First-principles data

## gaseous MnCp(CO)(PF3)⁺, quartet, cation of: carbonyl(cyclopentadienyl)(trifluorophosphine)manganese
B2GP-PLYP-D3(BJ)//ωB97X-D3(BJ) results
remark: a ground state's spin is unsure
electronic energy of the S = 5/2 state relative to the S = 3/2 state: 0.12 eV